Calculated properties

[rev-vdW-DF2] otherwise clean Si(001)-2×1, band of the Si-Cl stretch of Cl bonded to Si (one mode per cell) at the reacting site before the step Cl* + H* → HCl(g) (at the two atoms of one dimer (Si-Cl and C-H)), 2.4 nm² cell (remark: not checked against measurements): infrared intensity I⊥ (per cell, field perpendicular to the surface plane) = 29 km/mol
[r2SCAN+rVV10 on rescaled rev-vdW-DF2 geometries] Pt in place of one Si atom 0.7 Å below the Si/Ti-terminated TiSi(210) surface, axes b < c < a (remark: the same calculation in rev-vdW-DF2 missed its lab check on pure metals): E_sub (Pt replacing Si, solid Pt and Si as references) = 0.12 eV, segregation energy relative to the equivalent site 5.0 Å below the surface (negative if this site is favored) = -0.30 eV
[HSE06-D3(BJ)//r2SCAN+rVV10] amorphous Si3N4 with 4.3 F and 4.3 NH per nm², etch step (*N)2SiF2 + Cl(g) → (*N)SiClF2 + *N• (Cl• breaking the Si-N back bond, from the Si side; once the site has reacted with 1 HF), Si site with initial d(Si–F) = 1.58, 1.58 Å and d(Si–N) = 1.73, 1.74 Å, 1.16 nm² supercell (remark: this method missed its lab check on barriers; a barrierless path may exist; a higher saddle may lie on the way; a lower path may exist; any barrier to the etchant's arrival is left out; its edge-sharing tetrahedra may be unusually reactive; one patch of a glass that a learned potential made; one site of one small amorphous model; semilocal DFT tends to lower or remove radicals' barriers; the product is barely a minimum; the saddle covers only a later part of the step; the saddle covers only part of the step; the surface is metastable, as it has a lower form): reverse activation barrier, Ea,rev = 0.00 eV
[r2SCAN] IGZO (P2/m, monoclinic), Zn monovacancy complexed with a substitutional Al impurity at the Ga site (V_Zn–Al_Ga), cation-ordered structure, total magnetic moment 1 μB for q = +1 and 0 μB for q = 0 (remark: one charge is never the lowest (negative U); the spin is unsure; such energies were too low in their lab check): photon energy of vertical emission on electron capture at charge +1, if radiative = 0.18 eV, vertical excitation energy from the VBM to the defect level, initial charge state +1 = 1.61 eV
[r2SCAN] InP (F-43m), ordered alloy with Ge on 1 of 8 In sites, neutral In7GeP8 cell of symmetry F-43m, in shear on (111) along [11-2], other stresses relaxed: In-P bond length (most elongated bond of this type) under a shear strain of 17.5% = 2.569 Å, In-P bond length (most elongated bond of this type) under a shear strain of 21% = 2.579 Å, In-P bond length (most elongated bond of this type) under a shear strain of 24.5% = 2.592 Å, In-P bond length (most elongated bond of this type) under a shear strain of 28% = 2.607 Å, In-P bond length (most elongated bond of this type) under a shear strain of 31.5% = 2.629 Å, In-P bond length (most elongated bond of this type) under a shear strain of 35% = 2.660 Å
[r2SCAN+rVV10//rev-vdW-DF2] adsorbed CH4 → adsorbed CH3 + adsorbed H on θ-CuAl2(101) with Al/Cu termination (remark: the same calculation in rev-vdW-DF2 missed its lab check): Ea from the adsorbed reactant = 1.53 eV, apparent activation energy relative to the gas-phase reactant = 1.40 eV
[ωB97M-V//ωB97X-D3(BJ)] AlF3 + PH3 → Al(PH2)F2 + HF (gas-phase protonolysis): reaction enthalpy ΔHr (298 K) = 123.3 kJ/mol, Gibbs free energy change for the reaction at 100 °C and 1 bar = 118.8 kJ/mol, Gibbs free energy change for the reaction at 200 °C and 1 bar = 117.4 kJ/mol, Gibbs free energy change for the reaction at 300 °C and 1 bar = 115.7 kJ/mol, Gibbs free energy change for the reaction at 400 °C and 1 bar = 113.9 kJ/mol
[r2SCAN+rVV10] Hf0.5Zr0.5O2 (polar orthorhombic, No. 29) doped with Al on 6.25% of cation sites and Cl on 3.12% of anion sites, fully relaxed (zero stress), one Hf15Zr15Al2O62Cl2 SQS realization, single ferroelectric domain, Voigt axes 1 ∥ long lattice vector and 3 ∥ P counted from fluorite (remark: not checked against measurements): elastic constant C11 = 297 GPa, elastic constant C22 = 375 GPa, elastic constant C33 = 371 GPa, elastic constant C23 = 121 GPa, elastic constant C13 = 76 GPa, elastic constant C12 = 114 GPa
[LDA] orthorhombic antipolar Hf0.5Zr0.5O2 (space group No. 61, Pbca) containing aluminum on 6.25% and phosphorus on 6.25% of its cation sites, 0 GPa, Hf14Zr14Al2P2O64 quasirandom supercell, single configuration (remark: not checked against measurements): energy difference from the polar Pca2_1 phase, E − E(Pca2_1) = 25.9 meV per formula unit
[r2SCAN on HSE06 geometries] w-aluminum nitride, substitutional Ti impurity at the Al site complexed with a substitutional Li impurity at the Al site (Ti_Al–Li_Al), charge +1, spin 1, about C1 symmetry, nucleus: Ti with 4 N at 1.84 to 1.94 Å, part of the defect, 5.0 Å from the atom with the most spin (remark: the ground state is unsure): atomic spin population (Voronoi partitioning) = 0.002 electrons
[r2SCAN on r2SCAN+rVV10 geometries] bare Rh(111) surface, Cl atom (in Cl3MoO; bonded to Mo, and to Rh of the surface; one of 2 alike) of the adsorbed product of the step MoOCl4 → MoOCl3* + Cl*, areal coverage of 1.01 per square nanometer (remark: the product may have lower forms): ground-state QTAIM charge of Cl = -0.51 e, Bader charge of Cl with the core hole (hole charge included) = -0.01 e, number of electrons gained by the adsorbate on core-hole formation from Bader analysis, which overestimates the charge transfer = 0.72, range of initial-state Cl 2p3/2 core-level shifts among like atoms (max − min) = 0.16 eV
[HSE06 on r2SCAN geometries] amorphous indium gallium zinc oxide with an atomic ratio of In:Ga:Zn = 1:1:4, O atom (bonded to 2 Ga and 1 Zn; 3.16 Å from the defect) at an O vacancy (charge +2; the missing O was bonded to 1 Ga and 2 Zn; nearest metals Zn at 2.1 Å, Zn at 2.3 Å, Ga at 2.9 Å, Zn at 3.1 Å and Zn at 3.2 Å) (remark: such values missed their lab check; a learned potential made the glass): ¹⁷O quadrupolar coupling constant C_Q = 4.70 MHz
[r2SCAN] amorphous indium-gallium oxide (1:5 In:Ga), O atom (neighbours Ga at 1.88 Å (which has 5 O), Ga at 1.88 Å (5 O), Ga at 1.97 Å (5 O)), melt-quench model no. 4, without defects (remark: not checked against measurements; a learned potential made the glass): O 1s binding energy shift in the initial-state approximation, relative to the O mean in the pristine film = -0.23 eV
[r2SCAN] As_Al near the Al2O3/cation-terminated In0.5Ga0.5As(001) interface, 3.2 Å into the amorphous Al2O3 from interface 1, the upper cation-terminated (001) face of In0.5Ga0.5As against Al2O3, at a site bonded to 4 O, Fermi level at the VBM of In0.5Ga0.5As, against grey As and fcc Al (remark: one site in one model; not converged with the cell's size; not checked against measurements): formation energy (q = 0) = 5.81 eV
[transition-state theory with Eckart tunneling on r2SCAN-D4//ωB97X-D3(BJ)] gas-phase ligand exchange between HfH(CH3O)3 and SiH4 to form HfH2(CH3O)2 and SiH3OCH3 (remark: not checked against measurements): log₁₀ of the second-order rate constant (cm³ molecule⁻¹ s⁻¹) in the infinite-pressure limit at 100 °C = -22.2, log₁₀ of the second-order rate constant (cm³ molecule⁻¹ s⁻¹) in the infinite-pressure limit at 200 °C = -19.2, log₁₀ of the second-order rate constant (cm³ molecule⁻¹ s⁻¹) in the infinite-pressure limit at 300 °C = -18.0, log₁₀ of the second-order rate constant (cm³ molecule⁻¹ s⁻¹) in the infinite-pressure limit at 400 °C = -17.2
[r2SCAN] tetragonal strontium titanate, substitutional Pd impurity at the Ti site (Pd_Ti), μ_tot(q = 0) = 0 μB, μ_tot(q = -1) = 1 μB (remark: depends on the cell's size; may include a distortion of the host itself; this method missed its lab check): charge-state transition level (0/-) referenced to the VBM = 1.78 eV, charge-state transition level (0/-) under the CBM = 0.52 eV
[HSE06 (relaxed in HSE06) + transition-state theory with r2SCAN prefactors] V_O defect in amorphous Sn-Zn oxide, Sn/Zn = 2/1, site mean (remark: a learned potential made the glass; not checked against measurements): log₁₀ Γv (Γv in s⁻¹), minimum-barrier vacancy hop, charge +2, T = 100 °C = 4.2, log₁₀ Γv (Γv in s⁻¹), minimum-barrier vacancy hop, charge +2, T = 250 °C = 6.8, log₁₀ Γv (Γv in s⁻¹), minimum-barrier vacancy hop, charge +2, T = 400 °C = 8.3
[r2SCAN+rVV10] bare Co(0001) surface, reaction WCl5 → WCl4* + Cl* (dissociative adsorption), surface supercell of 0.84 nm² (remark: its electronic state is in doubt): zero-point vibrational energy (ZPVE) correction to the barrier height, measured from the adsorbed state = -0.01 eV, zero-point correction to E_ads before reaction = 0.01 eV, ΔE_ZPE of the product state, referenced to the separated reactants = 0.01 eV
[HSE06] PZT 50/50 (R3m, rhombohedral), substitutional Fe impurity at the Pb site (Fe_Pb), substitutional site 3a, coordination number 9 with O ligands, mean bond length at the site 2.77 Å (remark: a lower state may be missing; this method missed its lab check on levels): ZPL (e⁻ capture at q = +1) = 2.22 eV, lattice relaxation energy for electron capture by the +1 charge state = 1.52 eV, ⟨ħω⟩ (e⁻ capture, initial q = +1) = 73 meV, lower bound on the Huang–Rhys factor S for electron capture in charge state +1 = 20.8, classical barrier for nonradiative electron capture in the +1 charge state = 0.08 eV
[ωB97M-V/C-PCM//B3LYP-D4] wet-chemical oxidation of the Si-H bond of SiH3-H by H2O2 with added NH3 in aqueous solution, 3 additional explicit water molecules, 1 M preassociated etchant, stepwise oxidation (remark: this method missed its lab check; the change with temperature is unreliable): log10 k (Eyring, per bond, k in s⁻¹, 80 °C, 1 M preassociated etchant) = -5.3
[TASK on r2SCAN geometries] Ge-doped BAs (F-43m, 3.12% of As sites substituted, 1.1×10²¹ cm⁻³), periodically repeated neutral dopants, lattice constants fixed at the undoped r2SCAN values, no SOC (remark: not checked against measurements): ratio of doped to pristine band group velocity at the Fermi level, with supercell folding corrected for = 0.99, retained spectral weight (unfolded band, Fermi surface) = 94 %, germanium admixture in the band at the Fermi energy = 5.1 %, contribution of the replaced host atom to the band at the Fermi surface before doping = 1.8 %
[RPBE//r2SCAN+rVV10] amorphous Si2N2O surface with 1.7 NH2/nm², 3.4 OH/nm² and 3.4 NH/nm², etch step (*NH)(*O)SiF2 + HF(g) + NH3(g) → (*NH)SiF3 + *OH + NH3(g) (HF breaking the Si-O back bond, with NH3 as the proton's relay; once the site has reacted with 1 HF), at the Si that loses its 1.62 Å bond, starting from F at 1.58 and 1.60 Å, O at 1.62 Å and N at 1.68 Å, 1.18 nm² surface cell (remark: not checked against measurements; a proton is already shared or passed in the adsorbed state; one patch of a glass that a learned potential made; one site of one small amorphous model; the surface is metastable, as it has a lower form): ΔE_ads of the co-adsorbed reactant pair (negative if favorable) = -0.84 eV
[LDA on r2SCAN+rVV10 geometries] slab model of the orthorhombic Pca21 Hf0.5Zr0.5O2 (101) surface (free-standing, 8 cation layers), c as the polar axis, Hf layers alternating with Zr layers, each surface carrying 3 adsorbed NH3 per 37 Å² (remark: not checked against measurements; includes the effect of the field from its faces' net charge; the bare film is only metastable; it may have no barrier to the lower form; only metastable): E_ads per NH3 on the clean slab (negative if exothermic) = -1.361 eV
[harmonic transition-state theory on r2SCAN+rVV10//rev-vdW-DF2] reaction Co(iPr-dad)2* → Co(CH3CH(CH3)NCHCNCH(CH3)CH3)(iPr-dad)* + H* on Co/Si-terminated CoSi(100) precovered with 1.9 N(CH3)2 per nm², 1.56 nm² cell, iPr-dad: 1,4-diisopropyl-1,4-diazabutadiene (remark: the same calculation in rev-vdW-DF2 missed its lab check on clean surfaces' barriers; the energy of spin polarization is rev-vdW-DF2's; the slab's lower magnetic state isn't used; may be too fast, as any rise to the separated fragments isn't counted): log10 of the forward rate constant in s⁻¹ at 200 °C = 8.1, log10 of the forward rate constant in s⁻¹ at 300 °C = 9.5, log10 of the forward rate constant in s⁻¹ at 400 °C = 10.5